Au2 Hf1 Zr3 [P4mm] | PBEsol | lowest optical phonon at the zone centre (negative if imaginary) 58.98 cm⁻¹